Calculated properties

Formula & Space group & System & Method & Average volume per atom [Å3/atom] \\
\hline
ZrTi2Ni3Si3 (zirconium titanium nickel silicide) & P3m1, No. 156 & - & MACE-MPA-0 (machine-learned potential) & 15 \\
ordered Cd0.25Zn0.75Se0.75Te0.25 & P3m1, No. 156 & ε_[11-20] = -0.75%, uniaxial & DFT (PBEsol) & 25 \\
Cd2HgSSe2 & P3m1 & - & N12 & 28 \\
ordered PdAl0.75Ga0.25 & Im-3m, No. 229 & - & MACE-MPA-0 (machine-learned potential) & 14 \\
alpha-NaFeO2-type SrHfN2 & - & (0001) plane strained biaxially by +2% & CHGNet 0.3.0 (machine-learned potential) & 15 \\
CsAlSi (cesium aluminum silicide) & P-6m2, No. 187 & - & HSE06 hybrid DFT & 33 \\
CaYAgSe3 (calcium yttrium silver selenide) & Cmcm, No. 63 & - & HSE06 hybrid DFT & 25 \\
FePt2Ni & P4/mmm & - & HSEsol & 13 \\
NbSi (niobium silicide) & Cmcm, No. 63 & - & MACE-MPA-0 (machine-learned potential) & 15 \\
Ru3Pd3Ge2Si & P-6, No. 174 & - & DFT (PBEsol) & 14 \\
Sr2CaS3 (strontium calcium sulfide) & P-3m1, No. 164 & - & DFT-LDA & 24 \\
AuSb & Fm-3m & - & r2SCAN meta-GGA & 23 \\
Ti-Ru-Al compound Ti2Ru3Al & P4/mmm, No. 123 & - & MS-PBEl & 14 \\
ordered MgS0.5Se0.5 & R-3m, No. 166 & (0001) plane strained biaxially by -2% & DFT (PBEsol) & 18 \\
CdPb3Sn2Te6 & Pm & at 3 GPa & DFT (PBEsol) & 30 \\
Li2YAlSeS3 & Pm, No. 6 & - & AM05 & 19 \\